DFT results

C on O's site next to F on O's site in bixbyite In2O3 in Ia-3 (in its lowest form at each charge) was studied in DD-r2SCAN (remark: its two charges lie on unlike sites or axes; not checked against measurements), where its E(1+/1-) - E_VBM equals 3.00 eV, its pressure derivative of the (+1/-1) level position above the valence-band maximum equals 11 meV/GPa and its d[E_C − ε(+1/-1)]/dP equals 24 meV/GPa.

an extra La atom in amorphous SiOₓ with x = 1.5 (mean over cells' lowest sites) was studied in r2SCAN+rVV10 on r2SCAN geometries (remark: not checked against measurements; the glass is a bond-switching model), where its E(3+/1+) - E_VBM equals 0.29 eV and its E(1+/0) - E_VBM equals 2.25 eV.

Within r2SCAN+rVV10, Se adsorbed on free-standing monolayer 1T-PtSe2 (remark: depends on the cell's size; the carrier is lower when delocalised; such values missed their lab check) is found to have an E(1+/0) - E_VBM of -0.46 eV, an E_CBM - E(1+/0) of 2.04 eV and an ε(+1/0) vs. vacuum of -6.42 eV.

Within HSE06, palladium on the silicon site in zincblende GeSi (chemically ordered alloy, total spin moment of 1 μ_B in the +1 charge state and 0 μ_B in the 0 charge state) (remark: the same atoms are lower as another defect; the spin is unsure) is found to have an E(1+/0) - E_VBM of 0.22 eV and an E_CBM - E(1+/0) of 0.87 eV.

Within r2SCAN+rVV10, the Hf_W-V_S defect pair in a free-standing 2H-WS2 monolayer (remark: depends on the cell's size; such values missed their lab check) is found to have an E(1+/0) - E_VBM of -0.22 eV, an E_CBM - E(1+/0) of 2.19 eV and an ε(+1/0) vs. vacuum of -6.17 eV.

The sodium interstitial in monoclinic HfO2 was studied in DD-RSH-CAM (remark: a lower state may be missing; the carriers may be the host's own; this method missed its lab check), where its E(1+/0) - E_VBM equals 6.20 eV and its E_CBM - E(1+/0) equals 0.58 eV.

Within r2SCAN with HSE06 band edges, arsenic on the oxygen site in cubic perovskite O3SrTi (remark: an unsure finite-size correction; the host's gap is unsure; this method missed its lab check) is found to have an E(5+/3+) - E_VBM of 2.06 eV and an E_CBM - E(5+/3+) of 1.27 eV.

substitutional vanadium at the Zr site in free-standing monolayer 1T-ZrS2 was studied in r2SCAN+rVV10 (remark: one charge is never the lowest in HSE06 (negative U); such values missed their lab check), where its E(2+/1+) - E_VBM equals -0.49 eV, its E_CBM - E(2+/1+) equals 2.03 eV, its ε(+2/+1) vs. vacuum equals -7.29 eV, its E(1+/0) - E_VBM equals 0.20 eV, its E_CBM - E(1+/0) equals 1.34 eV and its ε(+1/0) vs. vacuum equals -6.60 eV.

Within dielectric-dependent range-separated hybrid r2SCAN, complex of C_Se and an adjacent in-plane V_Se in a free-standing 2H-phase WSe2 monolayer (remark: a charge is only barely stable; such values missed their lab check) is found to have an E(1+/0) - E_VBM of 0.09 eV, an E_CBM - E(1+/0) of 2.49 eV and an ε(+1/0) vs. vacuum of -5.68 eV.

Within r2SCAN, the platinum interstitial in β-N4Si3 (total magnetic moment 1 μB for q = -1 and 0 μB for q = -2) (remark: one charge is never the lowest (negative U); this method missed its lab check) is found to have an E(1-/2-) - E_VBM of 3.26 eV and an E_CBM - E(1-/2-) of 1.73 eV.

Within dielectric-dependent range-separated hybrid r2SCAN, Zr on Mo's site in free-standing monolayer 2H-MoTe2 (remark: such values missed their lab check) is found to have an E(1+/0) - E_VBM of 0.21 eV, an E_CBM - E(1+/0) of 1.70 eV, an ε(+1/0) vs. vacuum of -5.19 eV, an E(0/1-) - E_VBM of 0.79 eV, an E_CBM - E(0/1-) of 1.11 eV and an ε(0/-1) vs. vacuum of -4.60 eV.

Si on an outer site of N in free-standing monolayer WSi2N4 was studied in r2SCAN+rVV10+SOC (remark: a shallow level, mostly set by the cell's size; depends on the cell's size; such values missed their lab check), where its E(0/1-) - E_VBM equals 0.38 eV, its E_CBM - E(0/1-) equals 1.85 eV and its ε(0/-1) vs. vacuum equals -4.84 eV.

Within r2SCAN+rVV10+SOC, Nb on Hf's site beside a vacancy of S in free-standing monolayer 1T-HfS2 (remark: such values missed their lab check) is found to have an E(2+/1+) - E_VBM of 0.68 eV, an E_CBM - E(2+/1+) of 0.88 eV, an ε(+2/+1) vs. vacuum of -5.96 eV, an E(1+/0) - E_VBM of 1.13 eV, an E_CBM - E(1+/0) of 0.43 eV and an ε(+1/0) vs. vacuum of -5.51 eV.

Within DD-r2SCAN, osmium on the zirconium site in monoclinic O2Zr (net spin moment: 0 μB for charge -2, 1 μB for charge -3, metastable defect configuration for charge -2) (remark: one charge is never the lowest (negative U)) is found to have an E(2-/3-) - E_VBM of 5.09 eV and an E_CBM - E(2-/3-) of 0.92 eV.

Within r2SCAN with HSE06 band edges, the manganese interstitial in sinoite (N2OSi2) (remark: a lower state may be missing; less sure for a partly filled d or f shell; the host's gap may be too narrow) is found to have an E(1+/1-) - E_VBM of 4.69 eV and an E_CBM - E(1+/1-) of 1.92 eV.

Within HSE06, interstitial Ti in CaF2 in Fm-3m (remark: a lower state may be missing; less sure for a partly filled d or f shell; the host's gap may be too narrow; this method missed its lab check) is found to have an E(2+/1+) - E_VBM of 7.84 eV, an E_CBM - E(2+/1+) of 1.61 eV, an E(1+/0) - E_VBM of 8.94 eV and an E_CBM - E(1+/0) of 0.50 eV.